First-principles data

According to PBEsol, Ni2VTiSi2Ge2 (Fmmm, no. 69) has a DOS near EF (about ±0.4 eV) of 0.629 states/eV per atom. At the r2SCAN level, a neutral In vacancy (site 1 of 2) in FeRh4ZnIn2 (P4/mmm) (32-atom cell) shows a DOS near EF (about ±0.4 eV) of 0.378 states/eV per atom, a spin polarization near the Fermi level of -15.17 %, a total spin moment ms of the cell of 18.98 Bohr magnetons and a highest spin moment of any atom of 3.539 Bohr magnetons. According to HSEsol, a neutral Zn-on-Pd antisite in YPdZnGe2 (I-4m2) (25-atom cell) has a DOS near EF (about ±0.4 eV) of 0.207 states/eV per atom. At the r2SCAN+SOC level, Sn substituting for Si (site 1 of 2) in Zr2Si (P31m) (1 in 9) shows a DOS near EF (about ±0.4 eV) of 0.710 states/eV per atom. At the PBEsol level, the Zn_Sn defect (site 1 of 2) in Sn3Pd12Cr (P4/mmm, no. 123) (1 in 6) shows a DOS near EF (about ±0.4 eV) of 0.731 states/eV per atom, a spin polarization near the Fermi level of 27.78 %, a total spin moment ms of the cell of 4.973 Bohr magnetons and a highest spin moment of any atom of 2.732 Bohr magnetons. According to r2SCAN+D3(BJ)-ATM+SOC, Rh2ZrSc (Fm-3m, no. 225) has a DOS near EF (about ±0.4 eV) of 0.718 states/eV per atom. At the TASK level, Ir2Ca3Si4 (C2/m, no. 12) shows a DOS near EF (about ±0.4 eV) of 0.358 states/eV per atom. According to PBEsol, the V_Co[0] defect in Co4CaP2 (P42/mnm, no. 136) (28-atom cell) has a DOS near EF (about ±0.4 eV) of 0.965 states/eV per atom, a spin polarization near the Fermi level of -1.54 %, a total spin moment ms of the cell of 0.473 Bohr magnetons and a highest spin moment of any atom of 0.171 Bohr magnetons. At the MS-PBEl level, Cu2LaMgSi2 (C2/m, no. 12) shows a DOS near EF (about ±0.4 eV) of 0.343 states/eV per atom. According to r2SCAN+SOC, the Sc_Bi[0] defect in BiSnSc4N2 (P-6m2, no. 187) (32-atom cell) has a DOS near EF (about ±0.4 eV) of 0.501 states/eV per atom. According to HSE06, a neutral Pt-on-Y antisite in Y2RhPt5 (Pbam) (32-atom cell) has a DOS near EF (about ±0.4 eV) of 0.649 states/eV per atom. At the PBEsol level, Se substituting for S (3-fold site) in Bi5S8 (F-43m) (1 in 16) shows a DOS near EF (about ±0.4 eV) of 0.377 states/eV per atom.